Compound, Space group, System, Functional, Remark, Result
"clean (010) face of orthorhombic NiSi (Pnma, shortest axis b)", -, "C atom (in C2F3O; bonded to 3 F and C) of reacted CF3COOH (split into OH (on Si) and C2F3O (on Ni and Si)), coverage 0.89 per nm²", r2SCAN on r2SCAN+rVV10 geometries, "the thin slab distorts; the surface is metastable, as it has a lower form; other products may be lower", "Bader charge of C (ground state) 1.80 e; Bader charge of C (with the core hole, counting its charge) 0.79 e; adsorbate's gain of Bader electrons with the core hole (which overstates the charge transfer) 0.62"
amorphous HfO₂ with 6.7 OH groups/nm², -, "C atom (bonded to 3 H and Si; one of 3 alike) of intact adsorbed SiMe3Cl, coverage 0.84 per nm²", HSE06 ΔSCF on r2SCAN+rVV10 geometries, "not checked against measurements; one small patch, and a learned potential made the glass", core-level C 1s binding-energy shift (relative to C bonded to 3 H and Si in gaseous SiMe3Cl) -0.92 eV
aqueous [Fe(C₆H₅O₇)(OH)(H₂O)₂]⁻ ion, -, "octahedral, sextet, ligand bound by 1 alcohol O and 2 carboxyl O, protonated at carboxyl O; ligand, in any protonation state: citrate", ωB97M-V/SMD//B3LYP-D4 with no outer waters, -, HOMO energy -9.494 eV; LUMO energy (may be a diffuse state) -0.483 eV; continuum solvation energy -389.5 kJ/mol; dipole moment (about the center of mass) 20.02 D
ZrCl₂⁺ formation from gaseous ZrFCl₂⁺ by neutral loss of F, -, -, ωB97M-V//ωB97X-D3(BJ), not checked against measurements, dissociation energy at 0 K 6.12 eV
isolated neutral Al–Ag atom pair, -, "lowest electronic state found, spin-unrestricted", scalar-relativistic r2SCAN, -, expectation value of S² (0.5 Å apart) 0.00; expectation value of S² (0.6 Å apart) 0.00; expectation value of S² (0.7 Å apart) 0.00; expectation value of S² (0.8 Å apart) 2.01; expectation value of S² (0.9 Å apart) 6.00; expectation value of S² (1 Å apart) 2.16
(2×1) Si(001) with H termination everywhere else, -, "band of the scissor of BH2 bonded to two Si (one mode per cell) at the reacting site after the step B2H6(g) → BH3* + BH3(g) (at the two atoms of one dimer (bare Si and bare Si)), 2.4 nm² cell", rev-vdW-DF2, not checked against measurements; the product may have lower forms, "infrared intensity (per cell, field normal to the surface) 14 km/mol"
HBr adsorbed on bare Rh(111), -, "coverage 1.01 per nm², intact", vdW-DF2, "the same calculation in r2SCAN+rVV10 missed its lab check; at best metastable, as a reacted form is lower in r2SCAN+rVV10", adsorption energy (negative if bound) -0.27 eV
"lanthanum-doped ZrO₂ in the polar Pca2_1 phase, La on 6.25% of cation sites with compensating V_O on 1.56% of O sites", -, "(001) film at -2% biaxial strain, one quasi-random Zr30La2O63 cell, single domain, axis 1 the long one and 3 along the polarization as counted from fluorite", r²SCAN, not checked against measurements, elastic constant C44 82 GPa; elastic constant C55 81 GPa; elastic constant C66 120 GPa
antipolar orthorhombic (Pbca) HfO2 with Mg on 6.25% of the cation sites and compensating vacancies on 3.12% of the O sites, -, "stress-free, one quasi-random Hf30Mg2O62 cell", r2SCAN+rVV10, not checked against measurements, calculated band gap (counting any defect levels) 4.5 eV
an O vacancy in amorphous In-Ga-Zn oxide (In:Ga:Zn = 2:1:2), -, mean over samples, r²SCAN, a learned potential made the glass; not checked against measurements; the RPA puts such levels lower in energy, "transition level below conduction band (+2/0, between each charge's most stable site) -0.49 eV"
"CO₂ adsorbed on hydroxylated rutile SnO₂(110), with 4.7 terminal OH and 4.7 bridging OH per nm²", -, "coverage 0.78 per nm², intact", r2SCAN+rVV10, -, "shortest hydrogen bond (O-H···O, from the surface's H to the acceptor) 2.27 Å; largest change in C-O bond length on adsorption 0.002 Å"
the reaction Si3H8* → SiH3SiH2SiH2* + H* on Si-terminated TiSi(210) (axes b < c < a), -, -, optB88-vdW//rev-vdW-DF2, the same calculation in rev-vdW-DF2 missed its lab check; it probably has a faster way to split, energy of the transition state relative to the gas-phase reactant -1.94 eV
GaInO₄Zn, P2/m, "Hᵢ–N_O pair, Ga and Zn ordered in rows, charge 0, Cs symmetry, local vibrational mode: the 3rd highest of 3, a bend or wag of H across its bond to N", PBEsol at r2SCAN's lattice, -, harmonic wavenumber 882 cm-1
Mo(110) (clean surface), -, "Mo(CO)6 adsorbed, 1.12 nm² cell", r2SCAN+rVV10, the adsorbed molecule has a nearly broken bond, shortest distance from the molecule's C to the surface's Mo 2.02 Å; shortest distance from the molecule's O to the surface's Mo 2.12 Å; shortest distance from the molecule's Mo to the surface's Mo 2.97 Å; elongation of the molecule's most stretched Mo-C bond on adsorption 22 %; net Bader charge of the adsorbed molecule -3.18 e
"NH₂/NH-terminated amorphous Si₃N₄ (4.3 NH₂/nm², 4.3 NH/nm²)", -, "reaction N-H* + Ta(NtBu)(NMe2)3 → N-Ta(NHtBu)(NMe2)3* (Ta(NtBu)(NMe2)3 = (tert-butylimido)tris(dimethylamido)tantalum), 1.16 nm² cell", r2SCAN+rVV10, this method missed its lab check on barriers; crowded by its periodic images; its edge-sharing tetrahedra may be unusually reactive; one patch of a glass that a learned potential made; the slab has a lower form, activation barrier (from the adsorbed state) 0.70 eV
the aqueous oxidation of the Ga-N bond of Ga(OH)2(H2O)-NH2 (a cluster model of GaN) by H2O2, -, "3 further explicit waters, etchant at 1 mol/L, multistep oxidation", ωB97M-V/SMD//B3LYP-D4, "this method missed its lab check; probably too high, as this functional overestimates saddles with a long O-O bond; the metal has fewer neighbors than in many solids, so may react far more easily than its film; the metal may hold too few waters; ωB97M-V's barriers on metals are below measured ones", "Gibbs energy barrier at 25 °C (largest rise from the reactants or any minimum reached first) 162.2 kJ/mol; log10 of the Eyring rate per bond in s⁻¹ (25 °C, 1 mol/L of etchant) -15.6"
gaseous Ru(NH2)2, -, name: diamidoruthenium, B2GP-PLYP-D3(BJ)//ωB97X-D3(BJ), "the singlet is spin-contaminated, so the true gap is probably about twice this; a ground state's spin is unsure", electronic energy of the singlet relative to the triplet 0.26 eV
gaseous NiF(acac), -, name: (acetylacetonato)fluoronickel, binary-encounter-Bethe (BEB) theory on Hartree-Fock orbitals with an ωB97M-V threshold, not checked against measurements; its ionization threshold is unsure; Hartree-Fock's electronic state may differ from DFT's, peak total electron-impact ionization cross section 16.0 Å²; electron energy at the peak of the ionization cross section 97 eV
gaseous SiMeI3⁻, -, "doublet, anion of: triiodo(methyl)silane", ωB97X-D3(BJ), -, largest I-Si-I angle 143 degrees
amorphous SiO₂ with a surface OH density of 4.1 nm⁻², -, "etch step (*O)2SiF2 + CF2(g) → (*O)SiF2-CF2-*O (CF2 inserting into the Si-O back bond; once the site has reacted with 1 HF), at a site with one Si that starts bonded to F at 1.57, F at 1.58, O at 1.59 and O at 1.61 Å, whose 1.61 Å bond breaks, 1.45 nm² cell", r2SCAN+rVV10, "this method missed its lab check on barriers; one patch of a glass that a learned potential made; one site of one small amorphous model; the surface is metastable, as it has a lower form", activation barrier (from the adsorbed state) 0.59 eV; transition-state energy (relative to the separated reactants) 0.21 eV; reverse barrier 1.20 eV
HF-assisted hydrolysis of the Si–N bond in the silicon nitride cluster model Si(NHSiH₃)₂F-NHSiH₃ in aqueous solution, -, "3 further explicit waters, etchant at 1 mol/L, associative path", ωB97M-V/SMD//B3LYP-D4, this method missed its lab check; ωB97M-V's Si-N barriers are far below those from measured etch rates, "Gibbs energy barrier at 25 °C (largest rise from the reactants or any minimum reached first, even off the path) 64.7 kJ/mol; log10 of the Eyring rate per bond in s⁻¹ (25 °C, 1 mol/L of etchant) 1.5; log10 of the second-order Eyring rate constant per bond in L mol⁻¹ s⁻¹ (25 °C, dilute limit) 2.5"
amorphous InZnO_x (In/Zn = 2/1), -, "In atom (bonded to 5 O; 3.97 Å from the defect) at an O vacancy (charge 0; the missing O was bonded to 3 In; nearest metals In at 1.7 Å, In at 1.8 Å, In at 2.8 Å, In at 3.3 Å and In at 3.7 Å)", r²SCAN, not checked against measurements; a learned potential made the glass; with the core hole its sign may differ, initial-state In 1s binding-energy shift (relative to its element's mean in the defect-free film) 0.02 eV; initial-state In 1s binding-energy shift (relative to the same atom without the defect) 0.01 eV
bare C54-TiSi2(001), -, "surface Si atom (bonded to 3 Si and 2 Ti, and to O of the adsorbate; 0.6 Å above the adsorbate-free surface's top heavy atom) beside intact adsorbed RuO4, coverage 0.64 per nm²", r2SCAN ΔSCF on r2SCAN+rVV10 geometries, "its lab check passed, but had no case like this; the thin slab distorts; the surface is metastable, as it has a lower form; partly dissociated, with a bond stretched by over 18%; at best metastable, as a reacted form is lower; a bond of the surface opens", "core-level Si 2p3/2 binding energy (from the Fermi level, calibrated to one measured line) 99.89 eV; core-level Si 2p3/2 binding-energy shift (relative to the substrate's own line) 0.92 eV; initial-state part of the Si 2p3/2 shift (relative to the substrate's own line) 0.79 eV; final-state (screening) part of the Si 2p3/2 shift (relative to the substrate's own line) 0.13 eV"
"cadmium-doped Hf₀.₅Zr₀.₅O₂ in the polar Pca2_1 phase, Cd on 9.38% of cation sites with compensating V_O on 4.69% of O sites", -, "stress-free, one quasi-random Zr15Hf14Cd3O61 cell", PBEsol, not checked against measurements; the polar phase is strongly distorted; a more distorted form of the stress-free polar phase is lower, mean optical permittivity 5.23